We ran r²SCAN+rVV10+SOC on a SnAg3Ba(100) slab (I4mm) (5.0 Å film) and found that its density of states within about 0.2 eV of the Fermi energy is 0.540 states/eV per atom.
We ran r2SCAN on a GaZr4Si(101) slab (P4/mcc) (8.3 Å film) and found that its density of states within about 0.2 eV of the Fermi energy is 0.875 states/eV per atom.
When a MnP-type PtGe(110) slab (Pnma) (4.7 Å film) is calculated with r²SCAN+SOC, the density of states within about 0.2 eV of the Fermi energy is 0.376 states/eV per atom.
We ran HSE06 on a GeSiCSn(100) slab (Pmm2) (12.6 Å film) and found that its density of states within about 0.2 eV of the Fermi energy is 0.115 states/eV per atom.
We ran PBEsol on a Ga3Sr2(001) slab (Cmcm) (6.5 Å film) and found that its density of states within about 0.2 eV of the Fermi energy is 0.891 states/eV per atom.
When a SnAgSc(10-10) slab (P63mc) (3.9 Å film) is calculated with HSE06, the density of states within about 0.2 eV of the Fermi energy is 0.601 states/eV per atom.
When an ordered Ba0.8Sr0.2Zn(110) slab (P4/mmm) (5.6 Å film) is calculated with PBEsol, the density of states within about 0.2 eV of the Fermi energy is 1.158 states/eV per atom.
When an InCu3Ag2(010) slab (Cm) (9.1 Å film) is calculated with LDA, the density of states within about 0.2 eV of the Fermi energy is 0.389 states/eV per atom.
We ran PBEsol on the (010) surface of Ti3Mo2Pt (Cmmm) (19.9 Å film) and found that its density of states within about 0.2 eV of the Fermi energy is 0.997 states/eV per atom.
When a η-Sn4Au(100) slab (Ccce) (13.1 Å film) is calculated with MVS (remark: doubtful: the k-mesh, or the interpolation on it, may be too coarse), the density of states within about 0.2 eV of the Fermi energy is 0.463 states/eV per atom.
We ran PBEsol on a (100) film of IrCu (about 11 Å thick ({111} on the underlying cubic axes), with Pt for the outermost Cu) and found that its density of states within about 0.2 eV of the Fermi energy is 1.172 states/eV per atom.
When the (100) surface of BaPd2Sn2 (P4/nmm) (4.7 Å film) is calculated with HISS+SOC, the density of states within about 0.2 eV of the Fermi energy is 0.498 states/eV per atom.